{"formula": "monoclinic Sr2CaSn3O9", "sg": "Pm, no. 6", "xc": "r2SCAN", "mean Sn-site bond distance (CN = 6) [Å]": 2.064}
{"formula": "monoclinic Sn2TiTe6", "sg": "C2/m, no. 12", "xc": "rev-vdW-DF2", "mean Sn-site bond distance (CN = 6) [Å]": 3.025}
{"formula": "monoclinic HfSn3O8", "sg": "C2/m, no. 12", "xc": "r2SCAN", "mean Sn-site bond distance (CN = 6) [Å]": 2.071}
{"formula": "HfSnSeTe3", "sg": "Pm", "xc": "r2SCAN+rVV10", "mean Sn-site bond distance (CN = 6) [Å]": 2.948}
{"formula": "monoclinic In2SnBr2I4", "sg": "C2/m, no. 12", "xc": "HSE06", "mean Sn-site bond distance (CN = 6) [Å]": 2.783}
{"formula": "monoclinic SnTiSe4", "sg": "C2, no. 5", "xc": "r2SCAN+D3(BJ)", "mean Sn-site bond distance (CN = 6) [Å]": 2.690}
{"formula": "Tl2Cu2SnSe4", "sg": "C2/m", "xc": "r2SCAN", "mean Sn-site bond distance (CN = 6) [Å]": 2.776}
{"formula": "monoclinic MgZnSnO4", "sg": "Cm, no. 8", "xc": "r2SCAN", "remark": "doubtful: two programs disagree under PBEsol", "mean Sn-site bond distance (CN = 6) [Å]": 2.087}